## Pd2OF2 [I4_1/amd]
r2SCAN with spin–orbit coupling results
remark: The undoped crystal's own electrons and holes change the coefficient by 10 μV/K or more up to 10¹⁹ per cm³ at 900 K, and the second set's often at heavier doping and lower temperature too. Those values, of which some even have their sign reversed, hang on the gap, and on giving electrons and holes the same relaxation time. r2SCAN usually makes a gap too narrow. HSE06 gives these bands a gap of 2.87 eV; The holes are so heavy that they may hop rather than move in bands, which the calculation assumes
undoped conductivity over relaxation time (600 K): 0.00023 ×10¹⁸ per Ω m s
undoped conductivity over relaxation time (900 K): 0.017 ×10¹⁸ per Ω m s

## ZnIn2Te4 (zinc indium telluride) [P-42m]
r2SCAN with spin–orbit coupling results
remark: The undoped crystal's own electrons and holes change the coefficient by 10 μV/K or more up to 10¹⁸ per cm³ at 900 K, and the second set's often at heavier doping and lower temperature too. Those values hang on the gap, and on giving electrons and holes the same relaxation time. r2SCAN usually makes a gap too narrow. HSE06 gives these bands a gap of 1.23 eV
undoped conductivity over relaxation time (a, 600 K): 0.00044 ×10¹⁸ per Ω m s
undoped conductivity over relaxation time (a, 900 K): 0.020 ×10¹⁸ per Ω m s
undoped conductivity over relaxation time (c, 600 K): 0.00048 ×10¹⁸ per Ω m s
undoped conductivity over relaxation time (c, 900 K): 0.021 ×10¹⁸ per Ω m s